Calculations on an O atom (bonded to 2 Ga and 1 Zn; 3.13 Å from the defect) at an O vacancy (charge 0; the missing O was bonded to 2 Ga and 1 Zn; nearest metals Ga at 1.5 Å, Ga at 1.7 Å, Ga at 3.5 Å, Ga at 3.6 Å and Zn at 3.6 Å) in a-GaZnO (Ga:Zn = 1:1) with LAK on r²SCAN geometries (remark: such values missed their lab check; a learned potential made the glass; includes a lasting rearrangement of the glass) yield a ¹⁷O quadrupole coupling constant (C_Q) of 4.84 MHz. With DFT-r2SCAN, we obtain for an O atom (bonded to 3 In and 1 Zn; 2.77 Å from the defect) at interstitial H (charge -1; as H on metal; nearest metals Zn at 1.9 Å, In at 2.0 Å, Zn at 2.1 Å, Zn at 2.8 Å and In at 3.3 Å) in a-InZnO (In:Zn = 2:1) (remark: such values missed their lab check; a learned potential made the glass; usually not the lowest form at this charge) a ¹⁷O quadrupole coupling constant (C_Q) of 2.44 MHz and a quadrupolar asymmetry of 0.50. Calculations on an O atom (bonded to 3 Ga; 3.30 Å from the defect) at an O vacancy (charge +2; the missing O was bonded to 3 Ga; nearest metals Ga at 2.2 Å, Ga at 2.4 Å, Ga at 2.5 Å, Ga at 2.5 Å and Ga at 2.8 Å) in amorphous Ga-Zn oxide (Ga:Zn = 5:1) with LAK on r²SCAN geometries (remark: such values missed their lab check; a learned potential made the glass; includes a lasting rearrangement of the glass) yield a ¹⁷O quadrupole coupling constant (C_Q) of 6.08 MHz. With HSE06 on r²SCAN geometries, we obtain for an O atom (bonded to 1 In and 2 Ga at 1.85 to 2.11 Å) in amorphous In-Ga-Zn oxide (In:Ga:Zn = 1:2:1) (defect-free, quenched sample 7) (remark: such values missed their lab check; a learned potential made the glass) a ¹⁷O quadrupole coupling constant (C_Q) of 5.00 MHz. Calculations on an O atom (of a hydroxyl; neighbours Zn at 1.94 Å (which has 4 O), In at 2.13 Å (3 O); H at 0.979 Å; 0.98 Å from the defect) at interstitial H (charge -1; as a hydroxyl; nearest metals Zn at 2.6 Å, In at 2.7 Å, Ga at 2.8 Å, Zn at 2.8 Å and In at 2.8 Å) in amorphous In-Ga-Zn oxide (In:Ga:Zn = 5:1:6) with LAK on r²SCAN geometries (remark: such values missed their lab check; a learned potential made the glass; it may ionize in a larger cell; metals trap two of the electrons, and in HSE06 such forms are almost never as stable as charge +1; the sign means little, as η is near 1) yield a ¹⁷O quadrupole coupling constant (C_Q) of -6.68 MHz and a quadrupolar asymmetry of 0.99. With DFT-r2SCAN, we obtain for an O atom (of a hydroxyl; neighbours In at 2.09 Å (which has 6 O), In at 2.32 Å (6 O), In at 2.39 Å (7 O); H at 0.986 Å; 0.99 Å from the defect) at interstitial H (charge -1; as a hydroxyl; nearest metals In at 2.1 Å, In at 2.4 Å, In at 2.4 Å, In at 2.7 Å and In at 2.8 Å) in a-InGaO (In:Ga = 2:1) (remark: such values missed their lab check; a learned potential made the glass; the structure isn't a minimum in HSE06; it may ionize in a larger cell; metals trap two of the electrons, and in HSE06 such forms are almost never as stable as charge +1) a ¹⁷O quadrupole coupling constant (C_Q) of -6.21 MHz and a quadrupolar asymmetry of 0.55. Calculations on an O atom (bonded to 1 In, 2 Ga and 1 Zn; 2.64 Å from the defect) at an O vacancy (charge 0; the missing O was bonded to 2 In, 1 Ga and 1 Zn; nearest metals In at 1.7 Å, Ga at 1.8 Å, Zn at 2.2 Å, In at 2.4 Å and In at 3.4 Å) in amorphous indium gallium zinc oxide with an atomic ratio of In:Ga:Zn = 3:2:1 with DFT-r2SCAN (remark: such values missed their lab check; a learned potential made the glass) yield a ¹⁷O quadrupole coupling constant (C_Q) of 1.89 MHz and a quadrupolar asymmetry of 0.22. Calculations on an O atom (bonded to 4 In at 2.07 to 2.38 Å) in a-InGaO (In:Ga = 1:1) (defect-free, melt-quenched sample 5) with DFT-r2SCAN (remark: such values missed their lab check; a learned potential made the glass) yield a ¹⁷O quadrupole coupling constant (C_Q) of -2.14 MHz and a quadrupolar asymmetry of 0.38. With HSE06 on r²SCAN geometries, we obtain for an O atom (bonded to 1 Ga and 3 Zn; 2.90 Å from the defect) at an O vacancy (charge +2; the missing O was bonded to 1 Ga and 3 Zn; nearest metals Zn at 2.5 Å, Zn at 2.7 Å, Zn at 2.8 Å, Zn at 2.9 Å and Ga at 3.0 Å) in a-GaZnO (Ga:Zn = 1:2) (remark: such values missed their lab check; a learned potential made the glass; includes a lasting rearrangement of the glass) a ¹⁷O quadrupole coupling constant (C_Q) of -2.69 MHz. With DFT-r2SCAN, we obtain for an O atom (bonded to 4 In at 2.09 to 2.38 Å) in a-InZnO (In:Zn = 5:1) (defect-free, melt-quenched sample 5) (remark: such values missed their lab check; a learned potential made the glass) a ¹⁷O quadrupole coupling constant (C_Q) of 3.26 MHz and a quadrupolar asymmetry of 0.43. With HSE06 on r²SCAN geometries, we obtain for an O atom (bonded to 1 Ga and 3 Zn at 1.82 to 2.10 Å) in a-GaZnO (Ga:Zn = 1:5) (defect-free, melt-quenched sample 5) (remark: such values missed their lab check; a learned potential made the glass) a ¹⁷O quadrupole coupling constant (C_Q) of 3.80 MHz. Calculations on an O atom (bonded to 4 In at 2.06 to 2.23 Å) in a-InGaO (In:Ga = 3:1) (defect-free, melt-quenched sample 8) with DFT-r2SCAN (remark: such values missed their lab check; a learned potential made the glass) yield a ¹⁷O quadrupole coupling constant (C_Q) of 2.49 MHz and a quadrupolar asymmetry of 0.36. Calculations on an O atom (bonded to 1 In, 1 Ga and 1 Zn; 2.85 Å from the defect) at an O vacancy (charge +2; the missing O was bonded to 2 In, 1 Ga and 1 Zn; nearest metals In at 2.1 Å, Ga at 2.2 Å, In at 2.3 Å, Zn at 2.6 Å and In at 3.2 Å) in amorphous indium gallium zinc oxide with an atomic ratio of In:Ga:Zn = 2:3:1 with LAK on r²SCAN geometries (remark: such values missed their lab check; a learned potential made the glass) yield a ¹⁷O quadrupole coupling constant (C_Q) of 3.07 MHz. With HSE06 on r²SCAN geometries, we obtain for an O atom (bonded to 2 In and 1 Zn; 3.97 Å from the defect) at an O vacancy with one H 2.2 Å away (charge -1; as H on metal; the missing O was bonded to 1 In and 3 Zn; the metals nearest to the vacant site are Zn at 1.6 Å, In at 1.9 Å, Zn at 2.1 Å, Zn at 2.2 Å and Zn at 3.2 Å) in a-InZnO (In:Zn = 1:3) (remark: such values missed their lab check; a learned potential made the glass; the structure isn't a minimum in HSE06; it may ionize in a larger cell; metals trap two of the electrons, and in HSE06 such forms are almost never as stable as charge +1; the sign means little, as η is near 1) a ¹⁷O quadrupole coupling constant (C_Q) of 4.09 MHz. With LAK on r²SCAN geometries, we obtain for an O atom (bonded to 3 Ga; 2.62 Å from the defect) at an O vacancy holding one H (charge -1; as H on metal; the missing O was bonded to 1 In, 2 Ga and 1 Zn; nearest metals Ga at 1.7 Å, Zn at 2.1 Å, In at 2.3 Å, Ga at 2.6 Å and Ga at 3.4 Å) in amorphous indium gallium zinc oxide with an atomic ratio of In:Ga:Zn = 1:4:1 (remark: such values missed their lab check; a learned potential made the glass; metals trap two of the electrons, and in HSE06 such forms are almost never as stable as charge +1; includes a lasting rearrangement of the glass) a ¹⁷O quadrupole coupling constant (C_Q) of 4.42 MHz. With HSE06 on r²SCAN geometries, we obtain for an O atom (bonded to 1 In and 2 Ga; 3.13 Å from the defect) at an O vacancy (charge +2; the missing O was bonded to 1 In, 1 Ga and 1 Zn; nearest metals Zn at 1.9 Å, In at 2.2 Å, Zn at 2.5 Å, Ga at 3.1 Å and Zn at 3.4 Å) in amorphous InGaZnO4 (cooled at 270 K/ps) (remark: such values missed their lab check; a learned potential made the glass; includes a lasting rearrangement of the glass; the sign means little, as η is near 1) a ¹⁷O quadrupole coupling constant (C_Q) of -2.80 MHz. With DFT-r2SCAN, we obtain for an O atom (bonded to 4 Zn at 1.83 to 2.13 Å) in amorphous In-Zn oxide (In:Zn = 1:2) (defect-free, quenched sample 6) (remark: such values missed their lab check; a learned potential made the glass) a ¹⁷O quadrupole coupling constant (C_Q) of 2.29 MHz and a quadrupolar asymmetry of 0.50. With DFT-r2SCAN, we obtain for an O atom (bonded to 3 Ga; to 2 Ga without the defect; 3.90 Å from the defect) at interstitial H (charge -1; as a hydroxyl; nearest metals Ga at 2.2 Å, Ga at 2.3 Å, In at 2.7 Å, Ga at 3.3 Å and Ga at 3.6 Å) in a-InGaO (In:Ga = 1:5) (remark: such values missed their lab check; a learned potential made the glass; the structure isn't a minimum in HSE06; it may ionize in a larger cell; metals trap two of the electrons, and in HSE06 such forms are almost never as stable as charge +1) a ¹⁷O quadrupole coupling constant (C_Q) of 5.45 MHz and a quadrupolar asymmetry of 0.27. Calculations on an O atom (bonded to 1 In, 1 Ga and 2 Zn at 1.87 to 2.32 Å) in amorphous indium gallium zinc oxide with an atomic ratio of In:Ga:Zn = 1:3:2 (defect-free, melt-quenched sample 8) with HSE06 on r²SCAN geometries (remark: such values missed their lab check; a learned potential made the glass; the sign means little, as η is near 1) yield a ¹⁷O quadrupole coupling constant (C_Q) of -2.14 MHz. With HSE06 on r²SCAN geometries, we obtain for an O atom (bonded to 2 Ga and 1 Zn; 3.40 Å from the defect) at interstitial H (charge +1; as a hydroxyl; nearest metals Ga at 2.4 Å, Ga at 2.5 Å, Zn at 2.5 Å, Ga at 2.6 Å and Ga at 3.4 Å) in a-GaZnO (Ga:Zn = 2:1) (remark: such values missed their lab check; a learned potential made the glass; includes a lasting rearrangement of the glass) a ¹⁷O quadrupole coupling constant (C_Q) of 5.02 MHz. Calculations on an O atom (bonded to 1 In and 2 Ga; 2.83 Å from the defect) at an O vacancy (charge +2; the missing O was bonded to 2 In and 1 Ga; nearest metals Ga at 1.8 Å, In at 2.0 Å, In at 2.5 Å, In at 3.4 Å and Zn at 3.5 Å) in amorphous indium gallium zinc oxide with an atomic ratio of In:Ga:Zn = 3:1:1 with DFT-r2SCAN (remark: such values missed their lab check; a learned potential made the glass; includes a lasting rearrangement of the glass; the sign means little, as η is near 1) yield a ¹⁷O quadrupole coupling constant (C_Q) of -2.75 MHz and a quadrupolar asymmetry of 0.95. With LAK on r²SCAN geometries, we obtain for an O atom (bonded to 1 Ga and 2 Zn; 3.20 Å from the defect) at an O vacancy holding one H (charge +1; as H on metal; the missing O was bonded to 1 Ga and 2 Zn; nearest metals Ga at 1.9 Å, Zn at 1.9 Å, Zn at 2.5 Å, Ga at 3.3 Å and Zn at 3.4 Å) in amorphous indium gallium zinc oxide with an atomic ratio of In:Ga:Zn = 1:1:2 (remark: such values missed their lab check; a learned potential made the glass) a ¹⁷O quadrupole coupling constant (C_Q) of 4.27 MHz. With DFT-r2SCAN, we obtain for an O atom (bonded to 2 In and 1 Ga at 1.91 to 2.11 Å) in amorphous indium gallium zinc oxide with an atomic ratio of In:Ga:Zn = 4:1:1 (defect-free, melt-quenched sample 5) (remark: such values missed their lab check; a learned potential made the glass) a ¹⁷O quadrupole coupling constant (C_Q) of 4.34 MHz and a quadrupolar asymmetry of 0.40. With DFT-r2SCAN, we obtain for an O atom (bonded to 3 Ga at 1.91 to 1.94 Å) in Ga2O3 in the amorphous phase (defect-free, melt-quenched sample 5) (remark: such values missed their lab check; a learned potential made the glass) a ¹⁷O quadrupole coupling constant (C_Q) of 5.76 MHz and a quadrupolar asymmetry of 0.33. With HSE06 on r²SCAN geometries, we obtain for an O atom (bonded to 1 In and 2 Ga at 1.85 to 2.28 Å) in amorphous In-Ga oxide (In:Ga = 1:2) (defect-free, quenched sample 3) (remark: such values missed their lab check; a learned potential made the glass) a ¹⁷O quadrupole coupling constant (C_Q) of 3.08 MHz. With DFT-r2SCAN, we obtain for an O atom (bonded to 2 In and 2 Zn; 3.69 Å from the defect) at interstitial H (charge -1; as a hydroxyl; nearest metals Zn at 2.1 Å, Zn at 2.3 Å, Zn at 2.4 Å, In at 2.5 Å and In at 2.7 Å) in amorphous In-Ga-Zn oxide (In:Ga:Zn = 2:1:3) (remark: such values missed their lab check; a learned potential made the glass; the structure isn't a minimum in HSE06; metals trap two of the electrons, and in HSE06 such forms are almost never as stable as charge +1; includes a lasting rearrangement of the glass) a ¹⁷O quadrupole coupling constant (C_Q) of 3.62 MHz and a quadrupolar asymmetry of 0.89. Calculations on an O atom (bonded to 2 In and 1 Zn at 1.93 to 2.11 Å) in amorphous In-Ga-Zn oxide (In:Ga:Zn = 2:1:2) (defect-free, quenched sample 6) with DFT-r2SCAN (remark: such values missed their lab check; a learned potential made the glass) yield a ¹⁷O quadrupole coupling constant (C_Q) of 6.02 MHz and a quadrupolar asymmetry of 0.61. With DFT-r2SCAN, we obtain for an O atom (bonded to 1 In, 1 Ga and 1 Zn at 1.82 to 2.10 Å) in amorphous indium gallium zinc oxide with an atomic ratio of In:Ga:Zn = 1:1:4 (defect-free, melt-quenched sample 6) (remark: such values missed their lab check; a learned potential made the glass) a ¹⁷O quadrupole coupling constant (C_Q) of 5.64 MHz and a quadrupolar asymmetry of 0.86. With LAK on r²SCAN geometries, we obtain for an O atom (bonded to 4 In; to 3 In without the defect; 2.65 Å from the defect) at interstitial H (charge -1; as a hydroxyl; nearest metals In at 2.6 Å, In at 2.7 Å, In at 2.7 Å, In at 2.9 Å and In at 3.5 Å) in In2O3 in the amorphous phase (remark: such values missed their lab check; a learned potential made the glass; it may ionize in a larger cell; metals trap two of the electrons, and in HSE06 such forms are almost never as stable as charge +1; includes a lasting rearrangement of the glass) a ¹⁷O quadrupole coupling constant (C_Q) of -1.95 MHz.